BaMg2Ir (No. 63) | r²SCAN | spectral width of the hyperbolic regime: 0.00 eV | avg. Im ε_inter for λ from 800 to 2500 nm: 24
CaIn2Bi (No. 119) | r2SCAN+rVV10 | spectral width of the hyperbolic regime: 0.00 eV | avg. Im ε_inter for λ from 800 to 2500 nm: 63
Mg4Au3As (R-3m) | r²SCAN | spectral width of the hyperbolic regime: 0.00 eV | avg. Im ε_inter for λ from 800 to 2500 nm: 54
Hf3Pd2Zn4 (No. 12) | r²SCAN | spectral width of the hyperbolic regime: 0.00 eV | avg. Im ε_inter for λ from 800 to 2500 nm: 40
SrY4Au5 (No. 123) | r²SCAN | spectral width of the hyperbolic regime: 0.00 eV | avg. Im ε_inter for λ from 800 to 2500 nm: 31
Pt3Au7 (No. 12) | r²SCAN | spectral width of the hyperbolic regime: 0.00 eV | avg. Im ε_inter for λ from 800 to 2500 nm: 36
SrCuZnGa (No. 160) | r²SCAN | spectral width of the hyperbolic regime: 0.00 eV | avg. Im ε_inter for λ from 800 to 2500 nm: 26
Pd4Zn5Al (No. 12) | r²SCAN | spectral width of the hyperbolic regime: 0.00 eV | avg. Im ε_inter for λ from 800 to 2500 nm: 30
Sc2WFe3 (No. 194) | r²SCAN | spectral width of the hyperbolic regime: 0.00 eV | avg. Im ε_inter for λ from 800 to 2500 nm: 45
Ba2AgAl (No. 11) | r²SCAN | spectral width of the hyperbolic regime: 0.00 eV | avg. Im ε_inter for λ from 800 to 2500 nm: 28
GdNi4B (No. 191) | r²SCAN | spectral width of the hyperbolic regime: 0.00 eV | avg. Im ε_inter for λ from 800 to 2500 nm: 46
AlTi3N2 (No. 194) | r²SCAN | spectral width of the hyperbolic regime: 0.00 eV | avg. Im ε_inter for λ from 800 to 2500 nm: 40
La2Pd2SnP (No. 187) | r²SCAN | spectral width of the hyperbolic regime: 0.19 eV | avg. Im ε_inter for λ from 800 to 2500 nm: 22
AgSn4Te5 (No. 139) | r2SCAN+rVV10 | spectral width of the hyperbolic regime: 0.00 eV | avg. Im ε_inter for λ from 800 to 2500 nm: 23
Ca2Pd4SnGe3 (P-4m2) | r²SCAN | spectral width of the hyperbolic regime: 0.00 eV | avg. Im ε_inter for λ from 800 to 2500 nm: 40
Fr3Ag2Br7 (No. 139) | r2SCAN+rVV10 | spectral width of the hyperbolic regime: 0.33 eV | avg. Im ε_inter for λ from 800 to 2500 nm: 5.9
Pd5InBi2 (No. 139) | r²SCAN | spectral width of the hyperbolic regime: 0.00 eV | avg. Im ε_inter for λ from 800 to 2500 nm: 47
LaPdZnAl2 (No. 44) | r²SCAN | spectral width of the hyperbolic regime: 0.00 eV | avg. Im ε_inter for λ from 800 to 2500 nm: 40
NiCu (P63/mmc) | r²SCAN | spectral width of the hyperbolic regime: 0.00 eV | avg. Im ε_inter for λ from 800 to 2500 nm: 41
Ca2MgAu4Sn3 (P-4m2) | r²SCAN | spectral width of the hyperbolic regime: 0.00 eV | avg. Im ε_inter for λ from 800 to 2500 nm: 26
HfNi5 (No. 191) | r²SCAN | spectral width of the hyperbolic regime: 0.00 eV | avg. Im ε_inter for λ from 800 to 2500 nm: 57
LaCu3Zn (No. 107) | r²SCAN | spectral width of the hyperbolic regime: 0.00 eV | avg. Im ε_inter for λ from 800 to 2500 nm: 51
Zr2PtZn (Amm2) | r²SCAN | spectral width of the hyperbolic regime: 0.00 eV | avg. Im ε_inter for λ from 800 to 2500 nm: 42
CaRhSi3 (No. 107) | r²SCAN | spectral width of the hyperbolic regime: 0.00 eV | avg. Im ε_inter for λ from 800 to 2500 nm: 50
Sr2Pt6SnSi (C2/m) | r²SCAN | spectral width of the hyperbolic regime: 0.00 eV | avg. Im ε_inter for λ from 800 to 2500 nm: 32
MgIn2GaSn2 (No. 72) | r²SCAN | spectral width of the hyperbolic regime: 0.00 eV | avg. Im ε_inter for λ from 800 to 2500 nm: 81
BaMg2Ag (No. 63) | r²SCAN | spectral width of the hyperbolic regime: 0.00 eV | avg. Im ε_inter for λ from 800 to 2500 nm: 32
Mn2AuC (P63/mmc) | r²SCAN | spectral width of the hyperbolic regime: 0.00 eV | avg. Im ε_inter for λ from 800 to 2500 nm: 56
Mg3Ir2Cu (No. 65) | r²SCAN | spectral width of the hyperbolic regime: 0.00 eV | avg. Im ε_inter for λ from 800 to 2500 nm: 37
La2PtGa (No. 11) | r²SCAN | spectral width of the hyperbolic regime: 0.00 eV | avg. Im ε_inter for λ from 800 to 2500 nm: 41
Mg3Al2 (Cmmm) | r²SCAN | spectral width of the hyperbolic regime: 0.00 eV | avg. Im ε_inter for λ from 800 to 2500 nm: 52
LaScIn (No. 129) | r²SCAN | spectral width of the hyperbolic regime: 0.00 eV | avg. Im ε_inter for λ from 800 to 2500 nm: 28